Compound	System	Method	Remark	Result
dried a-SiO₂ slab with a free OH coverage of 1.4 nm⁻² and strained Si exposed at the surface	C atom (in C5H9O2; bonded to 3 H and C; one of 3 alike) of reacted tBuCOOH (split into C5H9O2 (on Si) and H (on O)), coverage 0.69 per nm²	r2SCAN ΔSCF on r2SCAN+rVV10 geometries	its lab check passed, but had no case like this; one small patch, and a learned potential made the glass; the surface is metastable, as it has a lower form; other products may be lower	C 1s core-level binding energy (CLBE, from the surface's pre-adsorption vacuum level, aligned to one measured peak) 290.71 eV
0.25 ML O(hcp)/Ru(0001)-(2×2)	C atom (in CH3; bonded to 3 H, and to Ru of the surface) of reacted HfCp2Me2 (split into C11H13Hf (on O) and CH3 (on Ru)), coverage 0.99 per nm²	PBEsol ΔSCF on r2SCAN+rVV10 geometries	its lab check passed, but had no case like this; other products may be lower	C 1s core-level binding energy (CLBE, Fermi-level reference, aligned to one measured peak) 282.70 eV